Calculated properties

Compound	Space group	Case	Method	Remark	Compression modulus [GPa]
Mg6GeO8	Fm-3m	-	rigid-ion Morse (force field)	-	147
YNi2TaO6	R3	on the lattice of ScNi2TaO6	DFT-HSE06	-	210
SnHgAs	C2	-	PET-OMat-S (machine-learned potential)	-	29
Sr4SbAsBr2	I-4m2	-	PET-OMat-S (machine-learned potential)	-	24
GaB3NPAs2	Cm	-	GFN1-xTB (tight binding)	-	142
Ga2Pd5Mg	I4/mmm	-	PET-MAD-S 1.6 (machine-learned potential)	-	131
Sn3Zr6N2	C2/m	-	MACE-MPA-0 (machine-learned potential)	-	120
BiAg6PS6	R3	-	PET-OMAD-S (machine-learned potential)	-	39
Zr3NbFe2	P4/mmm	on the lattice of Ti3NbFe2	SevenNet-0 (machine-learned potential)	-	339
LaCu2Ga	P63/mmc	-	SevenNet-0 (machine-learned potential)	doubtful: it relaxed to a cell whose proportions differ from the given one's by over 8%	78
HfZnF6	P-31c	-	SevenNet-0 (machine-learned potential)	-	28
Hf2TaVGe2	Immm	-	MACE-MPA-0 (machine-learned potential)	-	167
BaLa4Y4	I4/mmm	on the lattice of BaEu4Y4	DFT-PBEsol	-	28
PdWV6	I4/mmm	-	DFT-r2SCAN	-	219
Al5Ni3RhRu	P4mm	-	PET-OMat-S (machine-learned potential)	-	170
PdAu4	Immm	-	PET-OMAD-S (machine-learned potential)	-	171